DFT results

vdW-DF3-opt1 predicts that GaHgZnV (Pmmm) has a N(E) within ~0.4 eV of E_F of 0.641 states/eV per atom. r2SCAN+D3(BJ) predicts that C₈H₁₆N₂O₈S₂ (P1̄) (-1.5% uniaxial strain along [001], other dimensions held) (remark: doubtful) has a directionally averaged hole effective mass (harmonic mean) of 7.654 m₀. PBEsol+SOC predicts that Al₂Mn₆O (P3̄m1) has a magnetic moment of 2.0 μB per atom. r2SCAN gives HgAlBSnO6 (R3) (remark: doubtful) a directionally averaged hole effective mass (harmonic mean) of 1.875 m₀. r2SCAN predicts that Li2Ti3NbO8 (P4332) has a lattice parameter along the a axis of 8.469 Å, a density of 4.138 g/cm3 and a mean distance to the closest neighbouring atom of 2.005 Å. EAM (force field) predicts that AlCo2Cu4 (P1) has a volume per atom of 12 Å^3/atom. MGGAC predicts that Co (Fm3̄m) (-3% uniaxial strain along [001]) has a magnetic moment of 1.8 μB per atom. As measured, unstrained Co (close-packed cubic, Fm-3m) has a saturation moment per atom of 1.7 μB. PBEsol gives Al₃Ru₅ (Cmmm) a magnetic moment of 0.0 μB per atom. HSE06 gives Ti2PdNiSi4 (Pm) (-3.6% uniaxial strain along [010]) a volume per atom of 14 Å^3/atom. SevenNet-0 (machine-learned potential) gives Zn₂Ir₂TiZrMg₂ (P4̄m2) a ΔH_f of -0.5 eV per atom. HISS gives InTa₈ (I4/mmm) a calculated energy band gap of 0.0 eV. TM gives MgPd₃ (I4/mmm) (remark: doubtful: it includes the strain energy of another functional's geometry) a ΔH_f of -0.4 eV per atom. r2SCAN gives kyanite (Al₂SiO₅) a d_max from Al to its first coordination shell of 1.988 Å. rev-vdW-DF2 gives K₂O (R3̄m) (remark: without LO-TO splitting) a highest phonon wavenumber at q = 0 (without LO–TO splitting) of 293 1/cm. LDA gives Mg₂SnF₆ (P6̄2m) (+1% uniaxial strain along [0001]) a volume per atom of 13 Å^3/atom. PET-OMat-S (machine-learned potential) predicts that Ni₅PtPdCo₂ (P1) has a volume per atom of 12 Å^3/atom.